Calculated properties

GaSBr [Pmn21], sheet, 3 layers
functional: HSE06+D3
cleavage energy: 0.16 J/m2

H$_{3}$CdSI$_{3}$ [P1], nanosheet, 2 ML
functional: HSE06+D3
cleavage energy: 0.12 J/m2

NbCrS$_{5}$ [P2$_{1}$/m], nanosheet, number of layers: 1
functional: rVV10
cleavage energy: 0.51 J/m2

FeCuO [P4/nmm], sheet, 1 layer
functional: DFT (LDA)
remark: not the ground state; doubtful
cleavage energy: 0.83 J/m2

nickel diselenide [P$\bar{3}$m1], nanosheet, number of layers: 1
functional: optB86b-vdW
cleavage energy: 0.68 J/m2

Hf$_{4}$VS$_{8}$Se$_{2}$ [Cm], nanosheet, number of layers: 1
functional: rVV10
cleavage energy: 0.38 J/m2

BaSeS [Cmcm], sheet, 3 layers
functional: r²SCAN+D3(BJ)
cleavage energy: 0.39 J/m2

Sb$_{3}$Se$_{4}$ [R$\bar{3}$m], nanosheet, number of layers: 1
functional: r²SCAN+D3(BJ)
cleavage energy: 0.32 J/m2